Q: What does HISS give for the magnesium–vacancy complex (Mg_Zn–v_Zn) in InGaZnO4 in P2/m (ordered-cation model, N↑ − N↓ equivalent to 1 μB at q = +1 and 0 μB at q = 0) (remark: one charge is never the lowest (negative U); this method missed its lab check)?
A: The (+/0) thermodynamic transition level above the valence band edge is 1.83 eV and the donor ionization energy (+/0) is 2.22 eV.

Task: estimate the ωB97X-D3(BJ) result for the gas-phase ligand exchange MgCp2 + AlCl3 → MgCpCl + AlCpCl2.
Answer: reacting Mg-C bond length in reactant 1 2.32 Å, Mayer bond order of the first reactant's reacting magnesium–carbon bond 1.33, atomic charge of Mg in the first reactant from Hirshfeld population analysis 0.49 e, r(Al-Cl) for the reacting bond of reactant 2 2.07 Å, Al–Cl Mayer bond order in the second reactant (reacting bond) 1.27 and Hirshfeld partial charge on the Al atom of the second reactant 0.54 e

Task: estimate the HISS result for the titanium–vacancy complex (Ti_Ga–v_O) in β-Ga2O3 in C2/m (Ga site: 6-fold O coordination, mean distance 2.00 Å, O site: 4-fold Ga coordination, mean distance 2.01 Å, net moment 1 μB (q = +2) and 0 μB (q = +1), metastable geometry for q = +1) (remark: one charge is never the lowest (negative U); it has rearranged away from the named sites; the pair isn't bound at some charges; such values missed their lab check).
Answer: relaxation energy in charge state +2, from the equilibrium geometry of charge state +1 1.98 eV

Q: What does G0W0@ωB97X-D3(BJ)//ωB97X-D3(BJ) give for gaseous CoF(NH2) (name: amidofluorocobalt) (remark: not checked against measurements)?
A: The electron binding energy of occupied level 1, numbered downward from the highest with degenerate levels taken together is 9.7 eV, the electron binding energy of occupied level 2, numbered downward from the highest with degenerate levels taken together is 9.9 eV, the electron binding energy of occupied level 3, numbered downward from the highest with degenerate levels taken together is 10.3 eV, the electron binding energy of occupied level 4, numbered downward from the highest with degenerate levels taken together is 11.0 eV, the electron binding energy of occupied level 5, numbered downward from the highest with degenerate levels taken together is 11.7 eV and the electron binding energy of occupied level 6, numbered downward from the highest with degenerate levels taken together is 12.0 eV.

Q: What does r2SCAN ΔSCF on r2SCAN+rVV10 geometries give for a surface Ta atom (bonded to 10 Ta, and to 2 F and S of the adsorbate; 0.1 Å above the adsorbate-free surface's top heavy atom) beside reacted SF6 (split into FS (on Ta) and 5 × F (on Ta)) on bare Ta(110) (coverage 0.81 per nm²) (remark: its lab check passed, but had no case like this; other products may be lower)?
A: The EB(Ta 4f7/2) (EF = 0, calibrated to one experimental line) is 22.75 eV, the Ta 4f7/2 binding energy shift relative to the substrate peak is 1.18 eV, the initial-state contribution to the Ta 4f7/2 core-level shift relative to the substrate peak is 1.32 eV and the final-state (screening) contribution to the Ta 4f7/2 binding energy shift from the substrate line is -0.14 eV.

Q: What does HSE06 give for the yttrium–oxygen complex (Y_Al–O_i) in α-Al2O3 (charge +2, spin 1, about C1 symmetry, nucleus: O with 4 Al at 1.87 to 1.99 Å, 2.48 Å from the atom with the most spin)?
A: The ¹⁷O isotropic hyperfine coupling constant is -4.67 MHz, the anisotropic part b of the ¹⁷O hyperfine interaction (A∥ = a_iso + 2b) is -5.61 MHz, the eQV_zz/h at the ¹⁷O nucleus is 1.66 MHz, the ηQ is 0.70, the spin-up minus spin-down electron count in the atom's Voronoi cell is 0.061 electrons and the net s-electron spin within the atom's projector augmented-wave sphere is 0.002 electrons.

Q: What does ωB97X-D3(BJ) give for gaseous Fe(OAc)3⁻ (quintet, anion of: tris(acetato)iron)?
A: The Hirshfeld charge q(Fe) is 0.41 e, the least positive Hirshfeld charge on one acetato ligand is -0.48 e, the most positive Hirshfeld charge on one acetato ligand is -0.47 e, the Fe Hirshfeld spin population is 3.69 and the Hirshfeld spin population on each acetato ligand is 0.10.

Q: What does r²SCAN give for S on Ge's site next to interstitial H in diamond-cubic Ge in Fd-3m (in its lowest form at each charge)?
A: The relaxation volume ΔV_rel of the +1 charge state, Fermi energy at the valence band edge is 11.2 Å3, the ΔV_rel (q = +1, EF = EC) is 18.7 Å3, the change in formation energy per unit tensile biaxial strain in the (001) plane for charge state +1 with the Fermi level at the valence band maximum is -66 meV/%, the strain sensitivity of the defect formation energy under [110] uniaxial tensile stress, signed minimum over orientations (q = +1, Fermi level at VBM) is -74 meV/% and the upper limit over orientations of the formation energy vs. tensile strain slope, uniaxial stress along [110], charge +1, Fermi energy at the valence band edge is 10 meV/%.